PBEsol gives the open [11-2] step on the (111) surface of CoSi2 (cobalt disilicide) (fluorite structure, unreconstructed, single-layer step) (remark: the same calculation in r2SCAN+rVV10 missed its lab check) a step energy ratio β/β_B (per unit length, B = close-packed step with a triangular microfacet) of 1.19 and an isolated-ledge energy per unit length extrapolated from vicinal surfaces with 5.6–13.1 Å wide terraces of 202.1 meV/Å.